Calculated properties

the gas-phase dissociative ionization e⁻ + tBuI → CH3CICH3⁺ + CH3 + 2 e⁻, parent molecule: tert-butyl iodide
functional: r²SCAN-D4//ωB97X-D3(BJ)
thermochemical reaction threshold ΔE(0 K): 10.43 eV

H absorbed interstitially just under the (100) surface of Cu, 1.7 H nm⁻², minimum-energy subsurface site no deeper than 2.15 Å
functional: BEEF-vdW on rescaled rev-vdW-DF2 geometries
remark: the same calculation in rev-vdW-DF2 missed its lab check on pure metals
H solution energy relative to half a gas-phase H₂ molecule (negative if exothermic): 0.77 eV
E − E(H on surface): 0.64 eV

monoclinic ZnGaInO₄ (P2/m), H interstitial (Hᵢ), ordered cation arrangement, most stable configuration along its hopping path
functional: HSE06
remark: a rival form or path lies close; not checked against measurements
relaxation volume in charge state +1 with the Fermi level at the valence band maximum: 6.1 Å^3
relaxation volume in charge state +1 with the Fermi level at the conduction band minimum: 9.8 Å^3

hexagonal TaInS₂ (P6̄m2), at the r2SCAN equilibrium geometry
functional: r²SCAN with spin–orbit coupling + Boltzmann transport with a constant mean free path
remark: the same calculation in r2SCAN missed its lab check; a component's sign depends on the scattering that is assumed; so anisotropic that a polycrystal's value can lie far from the mean
ordinary low-field Hall coefficient RH for B ∥ a at 295 K (negative for electrons): 5.04 ×10⁻¹⁰ m³/C
ordinary weak-field Hall coefficient at 295 K with the field along the c axis (negative for electron-like carriers): 1.69 ×10⁻¹⁰ m³/C
ordinary Hall coefficient R0 in the weak-field limit at 295 K, averaged over directions (negative for electron-like carriers): 3.93 ×10⁻¹⁰ m³/C

non-crystalline SiO₂ carrying 4.1 OH per nm² of surface, Sn atom (in C8H25N4Sn; bonded to 4 N, and to O of the surface) of reacted Sn(NMe2)4 (turned into C8H25N4Sn (with H from the slab, on O)), areal coverage of 0.69 per square nanometer
functional: r²SCAN on r²SCAN+rVV10 geometries
remark: one small patch, and a learned potential made the glass; the surface is metastable, as it has a lower form; other products may be lower
Bader charge on Sn in the ground state: 2.21 e
Q_Bader of Sn (final state, incl. core-hole charge): 2.40 e
Bader electron gain ΔN of the adsorbate in response to core ionization (overestimates the transferred charge): 0.15

freestanding HfO₂ thin film with (111) surfaces and 5 cation layers derived from the cubic P4̄3m structure, at -1.5% biaxial strain, bare, held to its symmetry
functional: r²SCAN+rVV10
remark: not checked against measurements; keeps its phase only while its symmetry is held
layer-averaged cation Bader charge (cation layer 1, numbered from the positive face of the polarisation): 2.68 e
layer-averaged cation Bader charge (cation layer 2, numbered from the positive face of the polarisation): 2.69 e
layer-averaged cation Bader charge (cation layer 3, numbered from the positive face of the polarisation): 2.68 e
layer-averaged cation Bader charge (cation layer 4, numbered from the positive face of the polarisation): 2.68 e
layer-averaged cation Bader charge (cation layer 5, numbered from the positive face of the polarisation): 2.67 e

amorphous indium gallium zinc oxide with an atomic ratio of In:Ga:Zn = 1:4:1, Zn atom (bonded to 4 O; 3.35 Å from the defect) at interstitial H (charge -1; as a hydroxyl; nearest metals Ga at 2.4 Å, In at 2.4 Å, Ga at 2.6 Å, Ga at 2.7 Å and Ga at 3.3 Å)
functional: LAK on r²SCAN geometries
remark: such values missed their lab check; a learned potential made the glass; metals trap two of the electrons, and in HSE06 such forms are almost never as stable as charge +1; includes a lasting rearrangement of the glass
⁶⁷Zn quadrupole coupling constant (C_Q): 15.7 MHz

clean (101̄0)-oriented AlN surface, C atom (bonded to 3 H and N; one of 4 alike) of intact adsorbed SiMe2(NMe2)2, areal coverage of 1.08 per square nanometer
functional: r²SCAN+rVV10
remark: at best metastable, as a reacted form is lower
d_C-H: 1.09 Å
d_C-N: 1.50 Å
z − z(top heavy atom of the adsorbate-free surface): 2.7 Å

polar o-Hf₀.₅Zr₀.₅O₂ co-doped on the cation sublattice with Y (6.25%) and Ta (6.25%), zero stress, one Hf₁₄Zr₁₄Y₂Ta₂O₆₄ special quasirandom structure (SQS)
functional: LDA
one third of the trace of the static dielectric tensor at fixed strain: 23.2
εa at fixed strain (static, long axis): 20.5
κ along b (static, fixed strain): 25.7
static dielectric tensor component ε33 at fixed strain, with 3 along the polar axis c: 23.4

gaseous AgO⁻, triplet, anion of: silver monoxide
functional: ωB97X-D3(BJ)
interatomic distance d(Ag-O): 2.118 Å

gas-phase reaction ZrCl3(NHiPr) → ZrHCl3 + HN=CMe2
functional: PBE0-D3(BJ)
remark: not checked against measurements; the saddle lies below the separated products
ΔH‡ (298 K), one step: 149.8 kJ/mol
activation entropy ΔS‡ at T = 298 K and p = 1 bar for a single step: -8 J/(mol K)

H_i defect in amorphous In-Ga-Zn oxide, cation ratio In:Ga:Zn = 1:3:2, mean for 5 sites with 1 indium and 1 gallium next to the hydroxyl oxygen
functional: HSE06
remark: a learned potential made the glass; not checked against measurements
minimum single-hop proton migration barrier to another O, q = +1: 0.79 eV

breakup of the free negative ion InCl(NH₂)⁻ into In(NH₂) and Cl⁻ fragments
functional: ωB97M-V//ωB97X-D3(BJ)
remark: not checked against measurements
0 K dissociation energy: 1.26 eV

dimer-reconstructed Si(100)-(2×1) surface with each dimer atom capped by one H, etch step (*Si)2(*SiH)SiH + H2O(g) → (*Si)2(*SiH)Si(OH) + H2(g) (H2O replacing H), 1.18 nm² slab cell
functional: rev-vdW-DF2//r²SCAN+rVV10
remark: r2SCAN+rVV10 missed its lab check on barriers
forward activation barrier starting from the adsorbed reactant: 1.54 eV
energy of the TS referenced to the separated reactants: 1.33 eV
reverse reaction barrier with the products still adsorbed: 1.97 eV
overall barrier including desorption (largest rise from any state to a later one): 1.54 eV

gaseous LaCl2(NMe2), name: dichloro(dimethylamido)lanthanum
functional: binary-encounter-Bethe (BEB) theory on Hartree-Fock orbitals with an ωB97M-V threshold
remark: not checked against measurements; Hartree-Fock's electronic state may differ from DFT's
electron-impact total ionization cross section (TICS) at 70 eV: 19.1 Å²
electron-impact total ionization cross section (TICS) at 100 eV: 18.4 Å²
electron-impact total ionization cross section (TICS) at 200 eV: 14.4 Å²
electron-impact total ionization cross section (TICS) at 500 eV: 8.34 Å²
electron-impact total ionization cross section (TICS) at 1000 eV: 5.02 Å²

Ru(0001) (clean surface), reaction [CHO2]* + Ru(EtCp)2 → EtCp* + [CHO2]Ru(EtCp)* (Ru(EtCp)2 = bis(ethylcyclopentadienyl)ruthenium) at a full inhibitor layer of HCOOH (bound by HCOOH → CHO2* + ½ H2; 7.6 per nm²), in-plane cell area 1.57 nm²
functional: r²SCAN+rVV10
remark: not checked against measurements; from a constrained structure, not a true saddle; its electronic state is in doubt
transition-state energy referenced to the reactants at infinite separation: 4.10 eV
ETS − EIS, with the adsorbed state as initial state (IS): 5.02 eV